First-principles data

* 3C-SiC [F-43m], B on Si's site, 3C polytype, charge 0, spin 1/2, about C3v symmetry, nucleus: C with 4 Si at 1.89 to 1.90 Å, 2.96 Å from the atom with the most spin, mean of 3 alike: r2SCAN on HSE06 geometries (remark: in a test radical the isotropic part was over 25% off the all-electron value) A$_{iso}$(¹³C) 16.5 MHz, axial component b of the carbon-13 hyperfine tensor (A∥ = a + 2b) 5.14 MHz